Calculations on neutral Li at an interstitial site in rhombohedral rubidium gold chloride Rb2AuCl in R-3m (28 atoms/cell) with r2SCAN yield a greatest distance moved by any host atom of 0.473 Å.
Calculations on neutral H at an interstitial site in orthorhombic In7P3As4 in Imm2 (28 atoms/cell) with r2SCAN yield a greatest distance moved by any host atom of 0.510 Å.
Calculations on neutral O at an interstitial site in cubic barium ruthenium hydride Ba2RuH6 in Fm-3m (36 atoms/cell) with r2SCAN yield a greatest distance moved by any host atom of 1.312 Å.
Calculations on a neutral P interstitial in La3PSe2 in C2/m (36-atom cell) with r2SCAN yield a greatest distance moved by any host atom of 0.291 Å.